1. isolated ZnO(0001) slab of 7 cation planes built from the P6_3mc wurtzite phase, 2 × 2, OH⁻ and H⁺ adsorbed on the positive and negative faces respectively, 2 of each per cell, 1 Mg for Zn per 36 Å² cell in the outermost cation layer on the negative side: r²SCAN+rVV10 (remark: not checked against measurements) average effective coordination number of Mg 3.9, average bond length around magnesium 1.942 Å, avg. Mg partial charge (Bader) 1.66 e, average bond vector change in regions remote from the dopants 0.00 Å